Within PBE, VRu3Zr3Si2 (#189) (remark: doubtful: the cell and its end members may not have kept one structure) is found to have an energy of mixing from ZrRuSi and ZrRuV in the P-62m structure of -34.56 meV/atom.